{"formula": "Dy12Re5C15", "sg": "P-62m", "xc": "r²SCAN", "interband ε2 (3 eV)": 11, "interband ε2 (5 eV)": 7.5}
{"formula": "Ba3 Mo1 O9 Ti2", "sg": "C2/m, #12", "xc": "r2SCAN+U", "calculated least direct gap [eV]": 0.64}
{"formula": "Mg1 N1 Sc2 Zr1", "sg": "P4/mmm, #123", "xc": "r²SCAN", "field gradient Vzz (N) [×10²¹ V/m²]": -0.66, "field gradient's asymmetry (N)": 0.00, "quadrupole coupling size (N) [MHz]": 0.328, "highest NQR line (N) [MHz]": 0.246}
{"formula": "S6 Sr2 Tl3 U1", "sg": "C2/m, #12", "xc": "r2SCAN+rVV10 shifted to the HSE06 gap", "refractive index at long wavelengths": 2.45, "electronic permittivity": 6.03, "refractive index at 589 nm": 2.63, "birefringence at long wavelengths": 0.109, "birefringence at 589 nm": 0.140, "onset of direct absorption at 1 per μm [eV]": 2.89}
{"formula": "Ag2 Cl6 Mn1 Na2", "sg": "C2/m, #12", "xc": "r2SCAN+U+rVV10", "energy above hull [meV/atom]": 22, "density [g/cm³]": 3.62}
{"formula": "SrGe2O5", "sg": "P-1", "xc": "r2SCAN shifted to the HSE06 gap", "onset of direct absorption at 1 per μm [eV]": 4.80, "calculated onset above band gap [eV]": 0.46, "onset of direct absorption at 10 per μm [eV]": 5.65, "direct absorption at 589 nm [per μm]": 0.00, "efficiency of an ideal solar cell 0.5 μm thick by direct absorption [%]": 0.0}
{"formula": "B2 Bi1 Mn1 O6", "sg": "P-1, #2", "xc": "HSE06", "calculated least direct gap [eV]": 2.61, "calculated band gap with spin-orbit coupling [eV]": 2.31}
{"formula": "Pd7 Zn1", "sg": "Fm-3m, #225", "xc": "r²SCAN", "reflectance (450 nm) [%]": 61, "reflectance (550 nm) [%]": 66, "reflectance (633 nm) [%]": 72, "reflectance (650 nm) [%]": 73}